DFT results

a-InGaZnO₄ at a low density of 5.53 g/cm³, O atom (bonded to 4 In at 2.05 to 2.25 Å), defect-free, melt-quenched sample 5 / LAK on r2SCAN geometries (remark: such values missed their lab check; a learned potential made the glass) / quadrupole coupling C_Q of ¹⁷O: -1.37 MHz
polar orthorhombic Hf₀.₅Zr₀.₅O₂ with Ce substituting for 6.25% of the cations, zero external stress, one Hf₁₅Zr₁₅Ce₂O₆₄ SQS supercell, one domain, index 1 for the long axis and 3 for the polar axis, pointing along P relative to fluorite / DFT (LDA) (remark: not checked against measurements) / piezoelectric constant e33: -1.71 C/m² / piezoelectric constant e31: -1.17 C/m² / piezoelectric constant e32: -1.54 C/m² / piezoelectric constant e15: -0.12 C/m² / piezoelectric constant e24: 0.75 C/m²
LuNi₂Si₂ (space group I4/mmm), no grain boundaries, completely diffuse surface scattering, orientation average / r2SCAN + spin-orbit coupling + a Boltzmann size-effect model (remark: not checked against measurements; its bulk resistivity comes from a calculation that missed its lab check) / square-wire resistivity at 295 K (5 nm wide): 38.7 μΩ cm / square-wire resistivity at 295 K (10 nm wide): 28.1 μΩ cm / square-wire resistivity at 295 K (20 nm wide): 22.8 μΩ cm / square-wire resistivity at 295 K (50 nm wide): 19.7 μΩ cm
solution-phase equilibrium H₂PO₂⁻ + [Co(H₂O)₆]²⁺ ⇌ [Co(H₂PO₂)(H₂O)₅]⁺ + H₂O (solvent: water), ligand, in any protonation state: hypophosphite / r2SCAN-D4/SMD//B3LYP-D4 with 12 explicit outer waters (remark: the same calculation in ωB97M-V/SMD missed its lab check; the method's mean absolute error on like measurements is 1.9 log units) / log10 of the binding constant at 25 °C: 3.2
polar orthorhombic (Pca21) ZrO2 with Ba on 9.38% of the cation sites and compensating vacancies on 4.69% of the O sites, stress-free, one quasi-random Zr29Ba3O61 cell, uniform polarization reversal through the tetragonal structure / HSE06 on r2SCAN+rVV10 geometries (remark: not checked against measurements; the polar phase is strongly distorted; the tetragonal structure is distorted; the reversed state isn't stable) / barrier to reach the tetragonal phase: 5.7 meV per formula unit
surface reaction OC(O)C(O)CC(O)O_ads → OC(O)CC(O)CO_ads + O_ads on single-crystal Cu(111) / RPBE//rev-vdW-DF2 (remark: not checked against measurements) / reaction energy (each species adsorbed separately): 0.66 eV
IrAl (space group Pm-3m), free-standing 0.85 nm thick (110) film, 4 atomic layers, 300 K, current along [001], by projection on atomic spheres / DFT-r2SCAN / share of the ballistic conductance (layer 1 from the top, Al/Ir): 29.5 % / share of the ballistic conductance (layer 2 from the top, Al/Ir): 20.5 %
NH₂/NH-terminated amorphous Si₃N₄ (4.3 NH₂/nm², 4.3 NH/nm²), reaction N-H* + Hf(NEtMe)4 → N-Hf(NEtMe)3* + HNEtMe (Hf(NEtMe)4 = tetrakis(ethylmethylamido)hafnium) at a full inhibitor layer of acetic acid (bound by AcOH + NH2* → C2H3O2* + NH3; 4.3 per nm²), less one molecule per cell,, 1.16 nm² supercell / r2SCAN+rVV10 (remark: one patch of a glass that a learned potential made; the slab has a lower form) / Bader charge of the reacting H atom at the transition state: 0.50 e / Bader charge of the reacting Hf atom at the transition state: 2.47 e
CH₂C(a) → CH₂(a) + C(a) on the iridium (111) surface / harmonic transition-state theory on rev-vdW-DF2 (remark: this method missed its lab check on barriers; further bonds break past the saddle) / log10 of the forward rate constant in s⁻¹ (200 °C): -5.9 / log10 of the forward rate constant in s⁻¹ (300 °C): -2.6 / log10 of the forward rate constant in s⁻¹ (400 °C): -0.2 / log10 of the backward rate constant in s⁻¹ (300 °C, per site at unit coverages): 2.7
clean Si(100)-p(2×2) with buckled dimers, surface Si atom (bonded to 3 Si, and to N of the adsorbate; 0.5 Å below the adsorbate-free surface's top heavy atom) beside intact adsorbed benzotriazole, surface coverage 0.85 nm⁻² / HSE06 ΔSCF on r2SCAN+rVV10 geometries (remark: its lab check passed, but had no case like this) / core-level Si 2p3/2 binding energy (from the vacuum level of the adsorbate-free surface, calibrated to one measured line): 105.24 eV / core-level Si 2p3/2 binding-energy shift (relative to the substrate's own line): 0.95 eV
Ga-doped wurtzite ZnO with Ga on 4.17% of cation sites and charge-compensating vacancies on 2.08% of cation sites, stress-free, Zn₄₅Ga₂O₄₈ SQS supercell, one configuration / DFT-PBEsol (remark: not checked against measurements) / static permittivity perpendicular to c (at fixed strain): 9.97 / static permittivity along c (at fixed strain): 11.45
α-Al₂O₃ (surface orientation (0001), no adsorbates), ordered monolayer of the amine C4H11N (R-NH2 → RNH2*, R = butyl) / BEEF-vdW on rev-vdW-DF2 geometries (remark: not checked against measurements; a small difference, which magnifies errors) / reaction energy per added molecule (on going from 2.56 to 3.41 per nm², negative if favourable): -1.3 eV / reaction energy per added molecule (on going from 3.41 to 5.11 per nm², negative if favourable): -0.8 eV
surface reaction CH₃CH(CH₃)OH_ads → CH₃C(CH₃)OH_ads + H_ads on single-crystal Mo(110) / RPBE//rev-vdW-DF2 (remark: not checked against measurements) / reaction energy (each species adsorbed separately): 0.18 eV
orthorhombic Pca2_1 ZrO₂ with Gd and Ga on 6.25% and 6.25% of the cation sites and compensating V_O on 3.12% of the O sites, zero external stress, one Zr₂₈Gd₂Ga₂O₆₂ SQS supercell, one domain, index 1 for the long axis and 3 for the polar axis, pointing along P relative to fluorite / DFT-r2SCAN (remark: not checked against measurements; uncertain, as one strain is very soft) / piezoelectric constant d31: 71.9 pm/V / piezoelectric constant d32: -60.0 pm/V / piezoelectric constant d15: -4.1 pm/V / piezoelectric constant d24: 16.1 pm/V
In-Ga-Zn oxide (amorphous, 1:3:2 metal atomic ratio), O atom (bonded to 1 In and 2 Ga at 1.81 to 2.09 Å), defect-free, melt-quenched sample 4 / r2SCAN with semicore states (remark: such values missed their lab check; a learned potential made the glass) / quadrupole coupling C_Q of ¹⁷O: 5.92 MHz
a free-standing (101) film of 3 cation layers cut from non-polar orthorhombic (Pbcn) ZrO2, indexed on a 5.0 × 5.6 × 5.2 Å cell, bare / r2SCAN+rVV10 (remark: not checked against measurements; the Pbcn crystal isn't quite a minimum; the film left that phase as it relaxed, and what it became depends on the search) / mean bond length of O bound to 2 cations (at the face with the lower vacuum level): 2.09 Å / mean Bader charge of O bound to 2 cations (at the face with the lower vacuum level): -1.33 e / mean bond length of O bound to 3 cations (at the face with the lower vacuum level): 2.13 Å / mean Bader charge of O bound to 3 cations (at the face with the lower vacuum level): -1.32 e
Mn5 cluster adsorbed on monolayer WSe₂, no reaction with the surface / DFT-PBEsol (remark: the same calculation in r2SCAN+rVV10 missed its lab check; its magnetic state differs between methods) / energy of the heaped or upright form less the flat-lying form: -1.06 eV
α-cristobalite SiO2(101) with 4.9 single silanols per nm², etch step (*O)3Zr(OH) + HCl(g) → (*O)3ZrCl + H2O(g) (HCl replacing OH; Zr in place of the reacting Si atom), 1.63 nm² cell / rev-vdW-DF2//r2SCAN+rVV10 (remark: r2SCAN+rVV10 missed its lab check on barriers; a higher saddle may lie on the way; the saddle covers only a later part of the step; the saddle covers only part of the step; the saddle may be that of another motion) / reverse barrier (from the adsorbed products): 0.11 eV
gaseous TeS2, name: tellurium disulfide / binary-encounter-Bethe (BEB) theory on Hartree-Fock orbitals with an ωB97M-V threshold (remark: not checked against measurements) / electron-impact ionization rate coefficient (Maxwellian electrons, kT = 2 eV): 5.9e-16 m³/s / electron-impact ionization rate coefficient (Maxwellian electrons, kT = 3 eV): 4.2e-15 m³/s / electron-impact ionization rate coefficient (Maxwellian electrons, kT = 5 eV): 2.3e-14 m³/s / electron-impact ionization rate coefficient (Maxwellian electrons, kT = 10 eV): 1e-13 m³/s
clean W(110) surface, reaction HfCp(NMe2)3 → C11H22HfN3* + H* (by C-H scission; HfCp(NMe2)3 = (cyclopentadienyl)tris(dimethylamido)hafnium) at a full inhibitor layer of pyrrole (bound by pyrrole → C4H4N* + ½ H2; 4.7 per nm²), 1.48 nm² supercell, gas pressure 10 Pa / transition-state theory on optB88-vdW//r2SCAN+rVV10 (remark: not checked against measurements; with estimated vibrations) / log10 of the rate constant of the reaction from the adsorbed state in s⁻¹ (250 °C): -8.9
oxygen vacancy (V_O) in the vicinity of the HfO₂/GaN(0001) interface, GaN(0001)/a-HfO₂, Ga face, interface 1, 2.5 Å into a-HfO₂, site coordinated by 3 Hf / DFT-r2SCAN (remark: one site in one model; one charge is only metastable; a lower structure may be missing; the same calculation in HSE06 missed its lab check) / transition level above valence band of GaN (+2/+1): 3.21 eV
S-decorated O vacancy near the interface of amorphous SiO₂ on amorphous InGaZnO₄ (interface model 2), in the amorphous InGaZnO₄, 6.6 Å away from interface 1 / DFT-HSE06 (remark: one site in one model; this method missed its lab check) / transition level above valence band of amorphous InGaZnO4 (+2/0): 1.54 eV
hydrogen-containing amorphous carbon (36 at.% H, cell formula C₉₆H₅₄), one NO molecule, one simulation cell's bottleneck, ring of 26 C atoms, centered 1.38 Å from the closest atom of the pristine glass, closest contact N···H = 1.56 Å / r2SCAN+rVV10 (remark: the glass is a bond-switching model; the search can miss sites where the gas takes an electron or reacts; the barrier is only a lower bound for its path) / length of the hop over the barrier: 4.2 Å / largest net move of an atom of the glass in the hop over the barrier: 0.7 Å
a-MoO₃ with 4.1 OH/nm² (Mo native oxide model), tricarbonyl(trimethylenemethane)ruthenium adsorbed on a full inhibitor layer of 3-hexyne (bound by hexyne + H* → C6H11*; 2.7 per nm²), 1.46 nm² supercell, gas pressure 10 Pa / transition-state theory on rev-vdW-DF2//r2SCAN+rVV10 (remark: not checked against measurements; one patch of a glass that a learned potential made; with estimated vibrations) / log10 of the equilibrium fractional coverage by the intact molecule, ignoring reactions (250 °C): -9.9